crystal, symmetry, system, functional, remark, result
zinc-blende BeS, F-43m, -1.5% uniaxial strain along [111], PBE, -, energy relative to the unstrained structure 2.126 meV per atom; applied uniaxial stress (σ > 0 for tension) -2.905 GPa
Al2AsSb, P-4m2, "+2.4% uniaxial strain along [001], other dimensions held", PET-OMat-S (machine-learned potential), -, energy relative to the unstrained structure 4.073 meV per atom; applied uniaxial stress (σ > 0 for tension) 2.029 GPa
B1 LiCl, -, +1.5% biaxial strain in the (110) plane, PBEsol, -, energy relative to the unstrained structure 1.437 meV per atom; ⟨σ∥⟩ (tension positive) 1.087 GPa
B2NAs, P-4m2, +3% uniaxial strain along [110], PBE, -, energy relative to the unstrained structure 8.995 meV per atom; applied uniaxial stress (σ > 0 for tension) 10.04 GPa
CuAu-ordered Ga2PAs, P-4m2, +1.5% biaxial strain in the (001) plane, GFN1-xTB (tight binding), -, energy relative to the unstrained structure 2.855 meV per atom; ⟨σ∥⟩ (tension positive) 1.318 GPa
cubic BAs, -, +1.2% uniaxial strain along [111], PBE+D3, -, energy relative to the unstrained structure 1.944 meV per atom; applied uniaxial stress (σ > 0 for tension) 3.737 GPa
bulk Janus 2H-MoSSe, -, +1% biaxial strain in the (0001) plane, rev-vdW-DF2, -, energy relative to the unstrained structure 2.602 meV per atom; ⟨σ∥⟩ (tension positive) 2.333 GPa
graphite (C), P63/mmc, -3% uniaxial strain along [11-20], rev-vdW-DF2, -, energy relative to the unstrained structure 26.42 meV per atom; applied uniaxial stress (σ > 0 for tension) -32.87 GPa
WC-type NbN, P-6m2, -1% biaxial strain in the (11-20) plane, PET-OMAD-S (machine-learned potential), -, energy relative to the unstrained structure 4.112 meV per atom; ⟨σ∥⟩ (tension positive) -6.364 GPa
In, I4/mmm, +2% uniaxial strain along [100], PBE, doubtful, energy relative to the unstrained structure 0.115 meV per atom
ScInAlN3, P3m1, +2% uniaxial strain along [0001], PET-OMat-S (machine-learned potential), -, energy relative to the unstrained structure 5.134 meV per atom; applied uniaxial stress (σ > 0 for tension) 7.520 GPa
wurtzite ZnS, -, +1% uniaxial strain along [0001], AM05, -, energy relative to the unstrained structure 0.667 meV per atom; applied uniaxial stress (σ > 0 for tension) 1.274 GPa